Computed values

Calculations on CsAgO2 [Pmmm] with N12 yield a formation energy of -0.48 eV per atom.